Computed values

At the PBE0-D3(BJ)//ωB97X-D3(BJ) level, the gas-phase ligand exchange Al(CH3)2Cl + Si(CH3)3(N(CH3)2) → Al(N(CH3)2)(CH3)2 + SiCl(CH3)3 (remark: not checked against measurements) shows a reaction enthalpy at 298 K of 17.1 kJ/mol.

At the ωB97M-V//r2SCAN+rVV10 level, the reaction O-H* + Ni(iPr-amd)2 → O-Ni(iPr-amd)* + HiPr-amd (first ligand exchange; iPr-amd = N,N'-diisopropylacetamidinato) on hydroxylated monoclinic HfO2(-111), with 2.3 terminal OH and 2.3 bridging OH per nm² (1.31 nm² cell) (remark: not checked against measurements) shows a reaction energy (from the separated reactants to the separated products) of -1.31 eV, a reaction energy (from the separated reactants to the separated products, at the best site found) of -1.48 eV, a reaction energy (from the separated reactants to the adsorbed products, before desorption) of -1.93 eV and a desorption energy of the gaseous product of 0.61 eV.

According to HISS, interstitial H atom in the vicinity of the a-La2O3/a-SiO2 interface (distance to interface 2 = 5.3 Å, in a-La2O3, CN(O) = 1 at q = +1, CN(La) = 3 at q = -1, EF - E_VBM(a-La2O3) = 0, μ referenced to H2 molecules) (remark: one site in one model; not checked against measurements) has a formation energy (charge +1) of -3.89 eV.

At the r2SCAN level, an extra Rh atom in silicon-rich hydrogenated amorphous silicon nitride (SiN:H) with 13% H (charge 0, mean over cells' lowest sites) (remark: this method missed its lab check; the glass is a bond-switching model) shows a distance from Rh to its nearest atom of 2.17 Å.

According to r2SCAN, an In atom (with a share of the trapped electrons; neighbours O at 2.08, 2.08, 2.32 and 2.36 Å; nearest metal In at 2.91 Å; 3.43 Å from the defect) at interstitial H (charge -1; as a hydroxyl; nearest metals Zn at 2.5 Å, Zn at 2.6 Å, Zn at 2.7 Å, Zn at 2.8 Å and Zn at 2.9 Å) in a-InZnO (In:Zn = 1:2) (remark: a learned potential made the glass; it may ionize in a larger cell; metals trap two of the electrons, and in HSE06 such forms are almost never as stable as charge +1; includes a lasting rearrangement of the glass) has a gain of s electrons in the atom's sphere (relative to the same atom without the defect) of 0.14.

At the r2SCAN level, S on O's site next to interstitial O in alpha-quartz SiO2 [P3221] (in its lowest form at each charge) (remark: the supercell may bias an open shell's anisotropy; not checked against measurements) shows a lowest principal value of the elastic dipole (positive if it expands the crystal) (charge +1, Fermi level at the valence band top) of 2.5 eV, a middle principal value of the elastic dipole (positive if it expands the crystal) (charge +1, Fermi level at the valence band top) of 7.4 eV and a highest principal value of the elastic dipole (positive if it expands the crystal) (charge +1, Fermi level at the valence band top) of 14.0 eV.

At the RPBE on rescaled r2SCAN geometries level, (111) cleavage with La replacing Rh atoms at the fracture plane in Rh (rhodium) [Fm-3m] (4.0 La atoms/nm² (1 per 4 primitive surface cells), charge-neutral supercell, cleaved between atomic layers 2.19 Å apart) (remark: not checked against measurements; may be of another magnetic state) shows a change in the rigid work of separation per La atom (from the pure crystal's) of -1.41 eV, a peak traction (in rigid separation, estimated at r2SCAN's peak opening) of 20.7 GPa and a relative change in the peak traction (from the pure crystal's, estimated at r2SCAN's peak opening) of -30.5 %.

At the G0W0@ωB97X-D3(BJ)//ωB97X-D3(BJ) level, gaseous MoCp(OH)2 (name: (cyclopentadienyl)dihydroxomolybdenum) (remark: not checked against measurements; a ground state's spin is unsure) shows a binding energy of occupied level 13 (counted from the highest, with levels of like energy grouped) of 15.9 eV, a binding energy of occupied level 14 (counted from the highest, with levels of like energy grouped) of 16.3 eV, a binding energy of occupied level 15 (counted from the highest, with levels of like energy grouped) of 18.0 eV, a binding energy of occupied level 16 (counted from the highest, with levels of like energy grouped) of 18.4 eV, a binding energy of occupied level 17 (counted from the highest, with levels of like energy grouped) of 23.0 eV and a binding energy of occupied level 18 (counted from the highest, with levels of like energy grouped) of 27.3 eV.

According to RPBE, a single Mg adatom at an A step (with a square microfacet) of Zn(0001) has an energy at the step's foot relative to the terrace of -0.756 eV.

At the r2SCAN-D4/SMD//B3LYP-D4 level, the aqueous cleavage of the Ge-Ge bond of GeH(OH)2-GeH3 (a cluster model of germanium) by F⁻ with NH4⁺ (3 further explicit waters, etchant at 1 mol/L, its parts already together, an alternative to the lowest path found, associative path) (remark: this method missed its lab check; ωB97M-V's barriers for Ge and SiGe are far above those from measured etch rates) shows a Gibbs energy barrier at 25 °C (largest rise from the reactants or any minimum reached first) of 113.1 kJ/mol.

At the rev-vdW-DF2//r2SCAN+rVV10 level, the reaction H(g) + SiH2Cl* → SiH2* + HCl(g) (abstraction by a radical) at a surface C atom at a step's edge on 4H-SiC(0001) with bilayer-height steps and H termination away from the reaction site (neighbouring C site occupied by H, cell area 2.62 nm²) (remark: r2SCAN+rVV10 missed its lab check on barriers) shows an activation barrier (from the adsorbed state) of 0.41 eV, a transition-state energy (relative to the separated reactants) of 0.23 eV, a reverse barrier (from the adsorbed products) of 0.46 eV and an overall barrier (largest rise from any state to a later one, desorption included) of 0.41 eV.

According to HSE06 on r2SCAN+rVV10 geometries, Zn/Si co-substituted wurtzite AlN with cation-site fractions of 16.7% Zn and 16.7% Si (Al32Zn8Si8N48 SQS (one configuration), (0001) film strained biaxially by +1%, homogeneous +P to -P or reverse switching through the layered hexagonal structure) has a calculated band gap (at the transition state) of 3.87 eV.

According to LAK on r2SCAN geometries, an O atom (bonded to 2 In and 1 Ga; 3.05 Å from the defect) at interstitial H (charge +1; as a hydroxyl; nearest metals Ga at 2.3 Å, Ga at 2.5 Å, In at 2.7 Å, In at 2.8 Å and Ga at 3.3 Å) in a-InGaO (In:Ga = 1:1) (remark: such values missed their lab check; a learned potential made the glass; includes a lasting rearrangement of the glass) has a quadrupole coupling C_Q of ¹⁷O of 5.08 MHz.

According to transition-state theory on r2SCAN+rVV10, the reaction N-SiH2(NEt2)* + NH2 → N-SiH2(NH2)* + NEt2 (ligand's substitution by a radical; following N-H* + SiH2(NEt2)2 → N-SiH2(NEt2)* + HNEt2; the grafted Si is bonded to one NH of the surface) on β-Si3N4(0001) terminated with 6.0 NH2 and 6.0 NH groups per nm² (A = 1.50 nm² per surface cell) (remark: not checked against measurements) has a log10 of the rate of crossing the barrier in s⁻¹ (from the gas at 1 Torr, per free site, 100 °C) of 2.1, a log10 of the rate of crossing the barrier in s⁻¹ (from the gas at 1 Torr, per free site, 200 °C) of 2.1, a log10 of the rate of crossing the barrier in s⁻¹ (from the gas at 1 Torr, per free site, 300 °C) of 2.0, a log10 of the rate of crossing the barrier in s⁻¹ (from the gas at 1 Torr, per free site, 400 °C) of 2.1, a log10 of the rate constant of crossing the barrier in s⁻¹ (from the start of the path, 100 °C) of 8.0 and a log10 of the rate constant of crossing the barrier in s⁻¹ (from the start of the path, 200 °C) of 8.6.

According to optB88-vdW//rev-vdW-DF2, the reaction NH3* → NH2* + H* on Ir(211) precovered with 9.1 NH per nm² (1.09 nm² cell) (remark: the same calculation in rev-vdW-DF2 missed its lab check on clean surfaces' barriers; the layer rearranges into a higher form than its reference, and a lower one may exist) has a reverse activation barrier from the separately adsorbed products of 0.89 eV.

According to G0W0@ωB97X-D3(BJ)//ωB97X-D3(BJ), gaseous GeCl(NMe2)2 (name: chlorobis(dimethylamido)germanium) (remark: not checked against measurements) has a binding energy of occupied level 7 (counted from the highest, with levels of like energy grouped) of 12.1 eV, a binding energy of occupied level 8 (counted from the highest, with levels of like energy grouped) of 12.3 eV, a binding energy of occupied level 9 (counted from the highest, with levels of like energy grouped) of 12.6 eV, a binding energy of occupied level 10 (counted from the highest, with levels of like energy grouped) of 13.2 eV, a binding energy of occupied level 11 (counted from the highest, with levels of like energy grouped) of 13.4 eV and a binding energy of occupied level 12 (counted from the highest, with levels of like energy grouped) of 14.0 eV.